Simulation summary

Calculations on LiNaBi2Te4 in Imma, #74 (Imma order with 62% unlike pairs) with PBEsol yield a formation energy per atom of -0.45 eV per atom.

Calculations on La2Nb2C3 in C2/m, #12 with PBEsol yield a formation energy per atom of -0.29 eV per atom.